Relaxed structures from a DFT study of C on Si's site at the C core of the basal 90° Shockley partial in SiC (P63mc)

They can include metastable forms and reference structures, such as a clean host or a free molecule. Learned potentials proposed many of the starting structures, and made any amorphous part.

The defect in the dipole's cell (C449Si447, charge -2), relaxed in r2SCAN:
896
Lattice="19.5304 -20.1947 -1.4829 17.7455 20.1947 1.5496 0 0 12.3107" pbc="T T T"
Si 5.324 -2.244 -0.057
C 19.106 -17.972 -0.012
Si 20.906 -17.352 -0.011
C 20.988 -15.456 0.006
C 15.692 -15.424 0
Si 17.465 -14.804 0.006
Si 22.782 -14.838 0.01
C 17.5 -12.909 0.021
C 22.818 -12.93 0.029
Si 15.736 -12.276 0.02
Si 21.045 -12.293 0.027
Si 26.391 -12.33 0.045
C 10.427 -10.411 0.022
C 15.734 -10.394 0.032
C 21.053 -10.396 0.041
Si 13.96 -9.773 0.03
Si 19.273 -9.763 0.04
Si 24.621 -9.755 0.048
C 8.644 -7.943 0.006
C 13.936 -7.893 0.041
Si 10.409 -7.33 0.027
C 10.393 -5.472 0.041
C 31.812 -5.319 0.036
Si 6.917 -4.87 -0.015
Si 28.179 -4.568 0.04
C 6.968 -3.03 -0.041
C 33.737 -2.814 0.011
C 28.17 -2.597 0.015
Si 31.968 -2.147 -0.001
C 26.4 -10.407 0.051
C 19.249 -7.866 0.053
C 24.616 -7.837 0.059
C 29.972 -7.828 0.052
Si 15.692 -7.255 0.05
Si 21.022 -7.234 0.058
Si 26.399 -7.179 0.061
C 15.638 -5.372 0.067
C 20.966 -5.343 0.073
C 26.383 -5.259 0.072
Si 12.122 -4.795 0.064
Si 17.387 -4.727 0.073
Si 22.737 -4.694 0.08
C 12.051 -2.911 0.099
C 17.269 -2.835 0.09
C 22.616 -2.802 0.101
Si 10.278 -2.351 0.114
Si 15.469 -2.216 0.095
Si 20.791 -2.188 0.095
Si 26.217 -2.066 0.109
C 15.239 -0.332 0.117
C 20.566 -0.305 0.109
Si 13.399 0.275 0.149
Si 18.766 0.321 0.101
C 25.814 -0.223 0.232
Si 24.037 0.363 0.151
C 9.788 -0.52 0.351
C 8.148 -0.475 0.964
Si 7.843 -2.364 1.429
C 29.641 -0.191 1.379
Si 4.729 0.299 1.433
Si 6.757 2.72 1.448
Si 18.248 -17.336 1.529
C 18.332 -15.442 1.543
Si 14.834 -14.778 1.541
Si 20.115 -14.818 1.548
Si 7.765 -7.348 1.544
C 7.774 -5.497 1.531
C 4.419 -2.877 1.48
C 31.001 -2.76 1.548
Si 2.7 -2.216 1.478
Si 34.668 -2.186 1.546
Si 29.21 -2.039 1.524
C 2.912 -0.323 1.451
C 34.882 -0.293 1.519
Si 36.682 0.33 1.529
Si 31.416 0.383 1.47
C 4.915 2.183 1.472
C 31.591 2.275 1.521
Si 33.362 2.88 1.533
Si 28.167 3.013 1.536
C 6.82 4.645 1.494
C 8.637 7.203 1.55
C 12.205 9.772 1.547
Si 10.428 10.434 1.542
C 15.799 12.307 1.535
C 21.095 12.277 1.541
Si 17.583 12.93 1.534
Si 22.866 12.882 1.543
Si 12.24 12.974 1.532
C 22.895 14.748 1.528
C 17.641 14.821 1.518
Si 14.098 15.485 1.514
Si 19.432 15.45 1.515
C 19.547 17.343 1.495
Si 17.808 17.994 1.492
C 23.658 -15.476 1.551
C 25.492 -12.959 1.578
C 14.857 -12.892 1.556
C 20.154 -12.917 1.564
Si 13.09 -12.269 1.555
Si 18.385 -12.286 1.563
Si 23.716 -12.306 1.573
C 13.085 -10.4 1.566
C 18.388 -10.396 1.575
C 23.727 -10.398 1.584
Si 11.309 -9.797 1.562
Si 16.612 -9.765 1.574
Si 21.944 -9.76 1.583
Si 27.291 -9.754 1.593
C 11.294 -7.931 1.566
C 16.585 -7.874 1.587
C 21.928 -7.856 1.595
C 27.295 -7.824 1.598
Si 13.047 -7.288 1.58
Si 18.35 -7.244 1.593
Si 23.707 -7.213 1.6
Si 29.078 -7.17 1.59
C 13.009 -5.414 1.598
C 18.291 -5.356 1.609
C 23.664 -5.315 1.614
C 29.091 -5.236 1.581
Si 9.525 -4.885 1.586
Si 14.743 -4.748 1.608
Si 20.051 -4.715 1.615
Si 30.923 -4.658 1.572
Si 25.445 -4.644 1.618
C 9.528 -3.043 1.636
C 14.638 -2.856 1.631
C 19.929 -2.823 1.631
C 25.347 -2.749 1.646
Si 12.847 -2.256 1.644
Si 18.121 -2.202 1.629
Si 23.485 -2.155 1.643
C 17.912 -0.317 1.639
Si 16.097 0.308 1.646
Si 21.414 0.335 1.649
C 10.501 2.079 1.627
C 15.939 2.201 1.623
C 21.248 2.228 1.623
C 26.43 2.387 1.621
Si 12.295 2.762 1.62
Si 17.702 2.835 1.617
Si 22.99 2.872 1.624
C 12.234 4.665 1.588
C 17.617 4.725 1.596
C 22.923 4.76 1.599
C 28.18 4.868 1.55
Si 8.622 5.261 1.551
Si 14.018 5.327 1.588
Si 19.382 5.363 1.594
Si 24.668 5.427 1.59
Si 29.949 5.449 1.55
C 13.991 7.236 1.57
C 19.341 7.257 1.577
C 24.644 7.301 1.575
C 29.954 7.322 1.564
Si 12.201 7.856 1.561
Si 17.56 7.878 1.572
Si 22.872 7.894 1.575
Si 28.18 7.923 1.565
C 17.551 9.769 1.556
C 22.857 9.766 1.562
Si 15.776 10.406 1.55
Si 21.088 10.394 1.557
Si 26.397 10.387 1.565
C 12.538 -0.379 1.711
C 23.202 -0.281 1.679
Si 10.65 0.186 1.814
Si 26.633 0.529 1.808
Si 7.448 0.221 2.74
C 5.592 -0.358 2.933
Si 28.818 0.54 2.887
Si 6.927 -4.846 3.049
C 6.997 -2.973 2.999
Si 5.317 -2.251 3.005
C 32.247 -0.263 3.02
Si 2.067 0.317 2.997
C 7.675 2.107 2.986
C 2.237 2.21 3.012
Si 4.051 2.822 3.013
Si 5.934 5.312 3.041
C 16.892 17.36 3.036
C 19.106 -17.971 3.068
Si 20.906 -17.351 3.073
C 20.988 -15.455 3.086
C 15.692 -15.424 3.078
Si 17.465 -14.804 3.084
Si 22.784 -14.836 3.095
C 17.501 -12.909 3.099
C 22.819 -12.928 3.11
Si 15.736 -12.276 3.098
Si 21.045 -12.293 3.107
Si 26.391 -12.327 3.126
C 10.429 -10.411 3.099
C 15.735 -10.395 3.11
C 21.053 -10.396 3.119
C 26.399 -10.406 3.13
Si 13.96 -9.775 3.108
Si 19.273 -9.763 3.117
Si 24.62 -9.754 3.127
C 8.646 -7.95 3.086
C 13.936 -7.896 3.118
C 19.249 -7.866 3.13
C 24.615 -7.836 3.137
C 29.971 -7.827 3.13
Si 10.414 -7.344 3.106
Si 15.692 -7.257 3.127
Si 21.022 -7.234 3.136
Si 26.399 -7.179 3.139
C 10.402 -5.493 3.121
C 15.639 -5.374 3.144
C 26.383 -5.258 3.149
C 31.811 -5.319 3.113
Si 12.131 -4.811 3.143
Si 17.388 -4.727 3.15
Si 28.179 -4.568 3.118
C 33.736 -2.814 3.089
C 28.17 -2.597 3.093
Si 31.968 -2.147 3.077
Si 34.037 0.347 3.054
C 34.209 2.239 3.071
C 29.01 2.397 3.059
Si 9.538 2.684 3.124
Si 30.766 2.939 3.064
C 9.528 4.619 3.109
C 14.937 4.708 3.131
C 20.278 4.737 3.137
C 25.547 4.829 3.13
C 30.815 4.818 3.086
Si 11.319 5.29 3.119
Si 16.711 5.351 3.13
Si 22.034 5.379 3.134
Si 27.303 5.463 3.097
C 11.311 7.215 3.103
C 16.672 7.25 3.113
C 21.997 7.267 3.117
C 27.296 7.328 3.103
Si 9.53 7.857 3.088
Si 14.885 7.871 3.107
Si 20.222 7.881 3.113
Si 25.521 7.912 3.111
C 9.537 9.782 3.081
C 14.882 9.77 3.091
C 20.207 9.765 3.098
C 25.512 9.775 3.105
Si 13.104 10.414 3.084
Si 18.438 10.402 3.092
Si 23.738 10.386 3.1
C 13.125 12.325 3.072
C 18.455 12.297 3.076
C 23.738 12.257 3.086
Si 14.918 12.943 3.071
Si 20.232 12.917 3.076
C 14.974 14.838 3.056
C 20.283 14.803 3.059
Si 22.063 15.421 3.056
Si 16.776 15.464 3.054
C 20.966 -5.343 3.15
Si 22.737 -4.694 3.157
C 12.073 -2.929 3.179
C 17.272 -2.835 3.166
C 22.617 -2.802 3.178
Si 10.307 -2.396 3.204
Si 15.474 -2.218 3.17
Si 20.791 -2.188 3.172
Si 26.217 -2.066 3.187
C 15.245 -0.333 3.189
C 20.568 -0.305 3.184
Si 13.409 0.276 3.224
Si 18.769 0.321 3.174
Si 24.037 0.363 3.228
C 13.245 2.169 3.165
C 18.607 2.214 3.158
C 23.864 2.257 3.167
Si 15.019 2.815 3.156
Si 20.359 2.849 3.157
Si 25.573 2.961 3.158
C 25.813 -0.223 3.31
C 9.877 -0.566 3.473
C 8.299 -0.559 4.145
Si 7.883 -2.383 4.517
C 2.927 -0.321 4.526
C 29.64 -0.191 4.457
Si 4.758 0.288 4.499
Si 31.416 0.383 4.548
C 4.941 2.18 4.54
Si 6.782 2.76 4.538
Si 18.248 -17.337 4.608
C 18.332 -15.443 4.621
Si 14.833 -14.778 4.619
Si 20.115 -14.818 4.627
C 14.857 -12.892 4.634
C 20.153 -12.917 4.642
Si 13.091 -12.27 4.633
Si 18.385 -12.286 4.64
C 13.086 -10.402 4.644
Si 11.311 -9.801 4.641
C 11.297 -7.937 4.646
Si 7.764 -7.344 4.618
C 7.775 -5.488 4.601
Si 30.923 -4.658 4.65
C 4.43 -2.878 4.552
C 31.001 -2.76 4.626
Si 2.709 -2.216 4.556
Si 34.668 -2.186 4.624
Si 29.21 -2.039 4.602
C 34.883 -0.293 4.596
Si 36.683 0.33 4.608
C 31.59 2.275 4.599
Si 33.361 2.88 4.611
Si 28.166 3.013 4.614
C 6.825 4.669 4.582
C 28.18 4.868 4.628
Si 8.63 5.281 4.633
Si 29.949 5.449 4.628
C 8.639 7.214 4.629
C 13.994 7.24 4.648
C 29.955 7.322 4.642
Si 12.205 7.863 4.64
Si 17.561 7.879 4.649
Si 28.18 7.923 4.643
C 12.207 9.776 4.625
C 17.551 9.77 4.633
C 22.856 9.765 4.64
Si 10.428 10.436 4.619
Si 15.776 10.407 4.627
Si 21.089 10.396 4.634
Si 26.397 10.383 4.644
C 15.798 12.308 4.612
C 21.098 12.281 4.618
Si 17.583 12.931 4.612
Si 22.869 12.888 4.619
Si 12.24 12.974 4.609
C 17.641 14.821 4.596
C 22.903 14.762 4.601
Si 14.097 15.485 4.592
Si 19.431 15.45 4.594
C 19.546 17.345 4.573
Si 17.806 17.993 4.571
C 18.002 19.889 4.552
C 25.494 -12.961 4.663
Si 23.718 -12.307 4.654
C 18.388 -10.396 4.653
C 23.727 -10.398 4.663
Si 16.612 -9.765 4.652
Si 21.944 -9.761 4.661
Si 27.291 -9.753 4.672
C 16.585 -7.875 4.665
C 21.928 -7.856 4.673
C 27.295 -7.823 4.676
Si 13.05 -7.293 4.66
Si 18.35 -7.244 4.671
Si 23.707 -7.213 4.678
Si 29.078 -7.17 4.668
C 13.015 -5.422 4.678
C 18.292 -5.357 4.686
C 23.664 -5.315 4.692
C 29.091 -5.236 4.659
Si 9.537 -4.907 4.667
Si 14.748 -4.751 4.687
Si 20.052 -4.716 4.692
Si 25.445 -4.644 4.696
C 9.554 -3.08 4.717
C 14.651 -2.859 4.709
C 19.931 -2.824 4.708
C 25.346 -2.749 4.723
Si 12.866 -2.258 4.724
Si 18.125 -2.203 4.705
Si 23.484 -2.155 4.721
C 17.922 -0.317 4.711
Si 16.115 0.308 4.715
Si 21.412 0.335 4.727
C 10.517 2.086 4.696
C 15.945 2.202 4.695
C 21.247 2.228 4.701
C 26.43 2.387 4.699
Si 12.309 2.768 4.694
Si 17.705 2.836 4.692
Si 22.989 2.872 4.701
C 12.242 4.673 4.665
C 17.618 4.726 4.673
C 22.922 4.76 4.676
Si 14.024 5.331 4.665
Si 19.383 5.364 4.672
Si 24.668 5.427 4.667
C 19.341 7.257 4.654
C 24.644 7.3 4.653
Si 22.871 7.892 4.653
C 12.583 -0.375 4.792
C 23.201 -0.281 4.757
Si 10.704 0.183 4.913
Si 26.632 0.529 4.886
Si 7.504 0.207 5.859
C 5.631 -0.364 6.001
Si 28.817 0.54 5.966
C 19.109 -17.973 6.144
Si 20.911 -17.356 6.148
Si 6.933 -4.841 6.13
C 7.011 -2.97 6.078
Si 5.332 -2.252 6.08
C 32.248 -0.263 6.098
Si 2.077 0.315 6.075
Si 34.04 0.347 6.132
C 7.706 2.099 6.056
C 2.251 2.208 6.09
C 34.209 2.239 6.149
C 29.01 2.397 6.137
Si 4.076 2.808 6.096
Si 30.766 2.939 6.142
C 4.136 4.711 6.114
Si 5.943 5.307 6.133
Si 14.918 12.944 6.149
C 14.974 14.838 6.134
C 20.286 14.804 6.136
Si 22.067 15.423 6.134
Si 16.776 15.464 6.132
C 16.892 17.36 6.114
C 20.989 -15.457 6.163
C 15.691 -15.424 6.156
Si 17.464 -14.804 6.161
Si 22.786 -14.841 6.171
C 17.5 -12.909 6.176
C 22.819 -12.931 6.187
Si 15.736 -12.276 6.175
Si 21.046 -12.294 6.184
Si 26.393 -12.328 6.206
C 10.428 -10.41 6.179
C 15.735 -10.395 6.188
C 21.053 -10.396 6.196
C 26.4 -10.405 6.208
Si 13.96 -9.775 6.187
Si 19.273 -9.763 6.195
Si 24.621 -9.755 6.205
C 8.644 -7.946 6.163
C 13.937 -7.896 6.199
C 19.249 -7.866 6.208
C 24.615 -7.836 6.215
C 29.972 -7.827 6.208
Si 10.416 -7.348 6.187
Si 15.693 -7.258 6.206
Si 21.022 -7.234 6.214
Si 26.399 -7.178 6.217
C 10.409 -5.501 6.204
C 15.642 -5.375 6.223
C 20.966 -5.343 6.229
C 26.383 -5.258 6.227
C 31.812 -5.319 6.191
Si 12.137 -4.815 6.221
Si 17.39 -4.729 6.228
Si 22.737 -4.694 6.235
Si 28.179 -4.568 6.196
C 17.279 -2.837 6.244
C 33.737 -2.814 6.168
C 28.169 -2.597 6.171
Si 15.486 -2.219 6.248
Si 31.968 -2.147 6.155
C 13.266 2.177 6.236
C 18.605 2.214 6.236
C 23.864 2.257 6.245
Si 9.566 2.694 6.197
Si 15.031 2.822 6.231
Si 20.358 2.849 6.236
Si 25.572 2.961 6.236
C 9.538 4.629 6.184
C 14.945 4.714 6.208
C 20.277 4.737 6.215
C 25.547 4.829 6.208
C 30.814 4.818 6.164
Si 11.328 5.299 6.196
Si 16.716 5.355 6.207
Si 22.034 5.379 6.212
Si 27.303 5.463 6.175
C 11.315 7.222 6.181
C 16.675 7.253 6.19
C 21.997 7.267 6.195
C 27.296 7.328 6.181
Si 9.533 7.862 6.168
Si 14.889 7.874 6.184
Si 20.222 7.882 6.191
Si 25.521 7.912 6.19
C 9.538 9.786 6.159
C 14.883 9.773 6.169
C 20.208 9.766 6.176
C 25.511 9.774 6.184
Si 13.105 10.417 6.163
Si 18.439 10.403 6.17
Si 23.738 10.387 6.177
C 13.126 12.327 6.15
C 18.456 12.297 6.153
C 23.738 12.259 6.162
Si 20.233 12.918 6.153
C 12.091 -2.937 6.254
C 22.616 -2.802 6.256
Si 10.329 -2.403 6.278
Si 20.791 -2.188 6.25
Si 26.216 -2.066 6.265
C 15.283 -0.333 6.258
C 20.566 -0.306 6.263
Si 13.474 0.283 6.284
Si 18.767 0.32 6.253
Si 24.036 0.363 6.306
C 25.812 -0.223 6.387
C 9.941 -0.574 6.541
C 8.389 -0.557 7.241
C 29.64 -0.191 7.535
C 4.435 -2.888 7.623
Si 7.892 -2.362 7.6
Si 2.719 -2.213 7.63
C 2.934 -0.323 7.594
Si 4.804 0.265 7.606
Si 31.416 0.383 7.626
C 4.97 2.164 7.624
Si 6.829 2.701 7.639
C 19.551 17.345 7.649
Si 17.811 17.994 7.648
C 18.006 19.889 7.626
Si 18.249 -17.337 7.683
C 18.331 -15.443 7.698
Si 14.833 -14.778 7.697
Si 20.115 -14.819 7.702
C 25.496 -12.97 7.739
C 14.857 -12.892 7.712
C 20.153 -12.917 7.719
Si 13.09 -12.27 7.711
Si 18.385 -12.286 7.718
Si 23.72 -12.311 7.73
C 13.086 -10.401 7.723
C 18.388 -10.396 7.731
C 23.728 -10.4 7.74
Si 11.31 -9.798 7.721
Si 16.612 -9.765 7.73
Si 21.945 -9.762 7.738
Si 27.292 -9.753 7.749
C 11.297 -7.934 7.73
C 16.586 -7.875 7.744
Si 7.764 -7.338 7.697
Si 13.049 -7.289 7.741
Si 18.35 -7.244 7.749
Si 29.078 -7.169 7.746
C 7.776 -5.483 7.682
C 29.091 -5.236 7.736
Si 9.538 -4.9 7.744
Si 30.923 -4.658 7.728
C 31.001 -2.76 7.703
Si 34.671 -2.186 7.702
Si 29.21 -2.039 7.679
C 34.888 -0.293 7.675
Si 36.692 0.328 7.686
C 31.59 2.276 7.676
Si 33.361 2.88 7.688
Si 28.166 3.013 7.692
C 6.843 4.638 7.67
C 12.257 4.687 7.741
C 28.18 4.869 7.706
Si 8.638 5.28 7.711
Si 14.033 5.339 7.742
Si 24.668 5.427 7.745
Si 29.948 5.449 7.706
C 8.641 7.214 7.706
C 13.999 7.245 7.725
C 19.342 7.257 7.733
C 24.644 7.3 7.731
C 29.955 7.322 7.72
Si 12.209 7.867 7.717
Si 17.562 7.879 7.728
Si 22.871 7.894 7.731
Si 28.18 7.924 7.721
C 12.208 9.779 7.703
C 17.551 9.77 7.712
C 22.857 9.767 7.718
Si 10.429 10.437 7.698
Si 15.777 10.407 7.706
Si 21.09 10.397 7.712
Si 26.396 10.385 7.721
C 15.799 12.308 7.69
C 21.099 12.282 7.695
Si 17.584 12.931 7.69
Si 22.871 12.89 7.696
Si 12.241 12.975 7.687
C 17.643 14.822 7.674
C 22.908 14.763 7.677
Si 14.098 15.485 7.67
Si 19.434 15.451 7.672
C 21.928 -7.857 7.751
C 27.295 -7.823 7.753
Si 23.707 -7.213 7.756
C 13.014 -5.416 7.761
C 18.292 -5.357 7.765
C 23.664 -5.315 7.77
Si 14.75 -4.75 7.766
Si 20.052 -4.716 7.771
Si 25.445 -4.644 7.774
C 9.555 -3.078 7.783
C 14.658 -2.86 7.788
C 19.931 -2.824 7.788
C 25.346 -2.749 7.801
Si 12.878 -2.256 7.796
Si 18.124 -2.203 7.786
Si 23.484 -2.155 7.799
C 12.672 -0.369 7.828
C 17.919 -0.318 7.796
C 23.2 -0.281 7.835
Si 16.111 0.308 7.803
Si 21.411 0.335 7.806
C 10.562 2.112 7.754
C 15.941 2.203 7.779
C 21.247 2.228 7.779
C 26.43 2.387 7.777
Si 12.332 2.788 7.765
Si 17.703 2.836 7.773
Si 22.989 2.872 7.779
C 17.618 4.726 7.752
C 22.922 4.76 7.754
Si 19.383 5.364 7.75
Si 10.865 0.212 7.911
Si 26.632 0.529 7.964
Si 28.817 0.54 9.043
C 5.548 -0.412 9.113
Si 8.138 0.172 9.125
C 19.108 -17.973 9.22
Si 20.909 -17.355 9.219
C 20.988 -15.457 9.238
C 15.692 -15.424 9.233
Si 17.465 -14.804 9.238
Si 22.784 -14.841 9.242
C 8.645 -7.943 9.24
Si 6.939 -4.819 9.209
C 7.019 -2.941 9.169
C 33.737 -2.814 9.244
C 28.169 -2.597 9.248
Si 5.318 -2.234 9.161
Si 31.969 -2.147 9.232
C 32.248 -0.263 9.174
Si 2.096 0.307 9.153
Si 34.04 0.347 9.208
C 7.813 2.078 9.16
C 2.252 2.203 9.163
C 34.209 2.239 9.226
C 29.01 2.397 9.214
Si 4.075 2.801 9.16
Si 30.766 2.939 9.22
C 4.136 4.706 9.187
C 30.814 4.818 9.241
Si 5.947 5.292 9.206
Si 9.534 7.857 9.247
C 9.538 9.783 9.238
C 14.883 9.772 9.248
Si 13.105 10.416 9.242
Si 18.439 10.403 9.248
C 13.126 12.327 9.229
C 18.457 12.297 9.231
C 23.738 12.263 9.24
Si 14.919 12.944 9.227
Si 20.234 12.919 9.231
C 14.975 14.839 9.212
C 20.288 14.803 9.213
Si 22.07 15.425 9.209
Si 16.778 15.465 9.21
C 16.896 17.36 9.191
C 17.5 -12.909 9.254
C 22.818 -12.932 9.262
Si 15.736 -12.276 9.253
Si 21.045 -12.294 9.26
Si 26.393 -12.33 9.28
C 10.428 -10.41 9.257
C 15.734 -10.395 9.266
C 21.053 -10.397 9.274
C 26.401 -10.407 9.284
Si 13.96 -9.774 9.265
Si 19.273 -9.763 9.273
Si 24.621 -9.756 9.282
C 13.937 -7.894 9.278
C 19.249 -7.866 9.286
C 24.616 -7.837 9.292
C 29.972 -7.828 9.286
Si 10.413 -7.336 9.269
Si 15.693 -7.256 9.285
Si 21.022 -7.234 9.291
Si 26.399 -7.179 9.295
C 10.401 -5.484 9.287
C 15.64 -5.373 9.303
C 20.966 -5.343 9.307
C 26.383 -5.258 9.305
C 31.812 -5.319 9.269
Si 12.124 -4.792 9.297
Si 17.389 -4.728 9.307
Si 22.737 -4.694 9.313
Si 28.179 -4.568 9.274
C 12.06 -2.906 9.325
C 17.275 -2.836 9.325
C 22.616 -2.802 9.335
Si 10.29 -2.317 9.319
Si 15.479 -2.217 9.332
Si 20.791 -2.188 9.329
Si 26.216 -2.066 9.342
C 20.566 -0.305 9.342
Si 18.766 0.321 9.335
C 13.252 2.174 9.325
C 18.605 2.214 9.316
C 23.864 2.257 9.323
Si 9.606 2.728 9.27
Si 15.023 2.818 9.315
Si 20.358 2.849 9.314
Si 25.572 2.961 9.314
C 9.559 4.646 9.259
C 14.941 4.712 9.289
C 20.277 4.737 9.293
C 25.547 4.829 9.285
Si 11.338 5.308 9.274
Si 16.714 5.353 9.287
Si 22.034 5.38 9.29
Si 27.302 5.464 9.252
C 11.32 7.226 9.258
C 16.674 7.252 9.269
C 21.997 7.267 9.273
C 27.296 7.329 9.259
Si 14.888 7.874 9.264
Si 20.222 7.883 9.269
Si 25.521 7.913 9.267
C 20.208 9.767 9.254
C 25.511 9.776 9.261
Si 23.738 10.39 9.255
C 10.026 -0.445 9.402
C 15.262 -0.333 9.354
Si 13.437 0.279 9.385
Si 24.036 0.363 9.384
C 25.812 -0.223 9.465
C 29.641 -0.191 10.612
Si 4.794 0.265 10.644
C 4.434 -2.882 10.72
Si 2.716 -2.215 10.715
C 2.933 -0.326 10.707
Si 31.416 0.383 10.703
C 4.949 2.16 10.685
Si 6.806 2.665 10.693
C 6.839 4.617 10.742
Si 14.098 15.485 10.747
Si 19.437 15.452 10.749
C 19.557 17.345 10.727
Si 17.816 17.994 10.726
C 18.017 19.888 10.708
Si 18.248 -17.337 10.76
C 23.661 -15.485 10.778
C 18.332 -15.443 10.775
Si 14.833 -14.778 10.774
Si 20.115 -14.819 10.779
C 25.493 -12.965 10.81
C 14.857 -12.892 10.789
C 20.153 -12.917 10.796
Si 13.09 -12.269 10.789
Si 18.385 -12.286 10.795
Si 23.718 -12.309 10.804
C 13.085 -10.4 10.8
C 18.388 -10.396 10.808
C 23.728 -10.399 10.817
Si 11.31 -9.796 10.798
Si 16.612 -9.764 10.808
Si 21.944 -9.761 10.816
Si 27.291 -9.754 10.826
C 11.296 -7.931 10.805
C 16.586 -7.874 10.821
C 21.928 -7.856 10.828
C 27.295 -7.824 10.831
Si 7.767 -7.334 10.772
Si 13.046 -7.284 10.816
Si 18.35 -7.244 10.827
Si 23.707 -7.213 10.833
Si 29.078 -7.17 10.823
C 7.775 -5.477 10.76
C 13.007 -5.408 10.834
C 18.292 -5.356 10.843
C 23.664 -5.315 10.848
C 29.091 -5.236 10.814
Si 9.524 -4.852 10.813
Si 14.743 -4.745 10.843
Si 20.052 -4.715 10.848
Si 30.923 -4.658 10.805
C 31.001 -2.76 10.781
Si 7.793 -2.342 10.766
Si 34.67 -2.186 10.778
Si 29.21 -2.039 10.757
C 7.711 -0.487 10.821
C 34.885 -0.293 10.75
Si 36.688 0.329 10.76
C 31.59 2.275 10.754
Si 33.361 2.88 10.765
Si 28.166 3.013 10.769
C 12.243 4.671 10.822
C 17.617 4.726 10.83
C 22.922 4.76 10.832
C 28.18 4.869 10.783
Si 8.631 5.26 10.788
Si 14.023 5.33 10.824
Si 19.382 5.363 10.828
Si 24.668 5.427 10.823
Si 29.948 5.449 10.784
C 8.639 7.203 10.784
C 13.994 7.239 10.804
C 19.341 7.257 10.81
C 24.644 7.301 10.809
C 29.954 7.322 10.798
Si 12.205 7.86 10.799
Si 17.561 7.878 10.806
Si 22.872 7.894 10.809
Si 28.18 7.924 10.799
C 12.207 9.775 10.784
C 17.551 9.769 10.789
C 22.857 9.767 10.796
Si 10.429 10.435 10.776
Si 15.777 10.407 10.784
Si 21.091 10.399 10.79
Si 26.397 10.388 10.799
C 15.799 12.308 10.768
C 21.101 12.285 10.774
Si 17.584 12.931 10.767
Si 22.874 12.898 10.775
Si 12.24 12.974 10.765
C 17.644 14.822 10.751
C 22.911 14.775 10.758
Si 25.445 -4.644 10.852
C 9.517 -2.991 10.852
C 14.638 -2.854 10.865
C 19.93 -2.823 10.866
C 25.347 -2.749 10.879
Si 12.846 -2.248 10.876
Si 18.122 -2.202 10.865
Si 23.484 -2.155 10.877
C 12.552 -0.373 10.942
C 17.915 -0.317 10.876
C 23.201 -0.281 10.913
Si 16.103 0.308 10.886
Si 21.412 0.335 10.884
C 10.519 2.1 10.853
C 15.939 2.202 10.859
C 21.247 2.228 10.857
C 26.43 2.387 10.854
Si 12.306 2.767 10.858
Si 17.702 2.836 10.852
Si 22.989 2.872 10.857
Si 10.645 0.2 10.995
Si 26.633 0.529 11.041
C 7.271 0.145 12.129
Si 28.818 0.541 12.12
C 5.657 -0.315 12.231
Si 2.066 0.315 12.226
C 7.597 1.896 12.233
C 2.242 2.207 12.24
Si 4.064 2.808 12.229
C 32.248 -0.263 12.252
Si 34.04 0.346 12.285
C 34.21 2.239 12.303
C 29.01 2.397 12.292
Si 30.766 2.939 12.297
C 9.507 4.577 12.341
C 30.814 4.818 12.319
Si 5.94 5.301 12.268
Si 27.303 5.464 12.33
C 11.306 7.204 12.336
C 16.672 7.25 12.347
C 21.997 7.267 12.35
C 27.296 7.328 12.336
Si 9.529 7.853 12.323
Si 14.886 7.871 12.341
Si 20.222 7.882 12.346
Si 25.521 7.913 12.344
C 9.537 9.78 12.315
C 14.882 9.77 12.325
C 20.208 9.766 12.33
C 25.511 9.776 12.338
Si 13.104 10.415 12.32
Si 18.439 10.403 12.325
Si 23.739 10.39 12.332
C 13.126 12.326 12.306
C 18.456 12.297 12.309
C 23.74 12.264 12.318
Si 14.919 12.944 12.304
Si 20.233 12.918 12.309
C 14.974 14.838 12.289
C 20.287 14.804 12.292
Si 22.069 15.426 12.295
Si 16.777 15.464 12.286
C 16.895 17.36 12.267
C 13.244 2.169 12.405
C 18.605 2.214 12.393
C 23.864 2.257 12.4
Si 9.506 2.602 12.358
Si 15.017 2.814 12.393
Si 20.358 2.849 12.392
Si 25.573 2.961 12.391
C 14.937 4.708 12.367
C 20.277 4.737 12.37
C 25.547 4.829 12.363
Si 11.308 5.27 12.352
Si 16.711 5.351 12.365
Si 22.034 5.379 12.367
C 18 19.888 13.786
